Computed values

r2SCAN+rVV10 predicts that MnNbSe4 (space group No. 10) has a Drude plasma frequency of 2.48 eV, a √⟨v_F²⟩ of 3.85 ×10⁵ m/s, a ρ·λ of 33.2 ×10⁻¹⁶ Ω m², a smallest intraband plasma frequency of 1.19 eV, a maximum Drude plasma frequency of 3.19 eV and a ρ × λ (best axis) of 21.7 ×10⁻¹⁶ Ω m².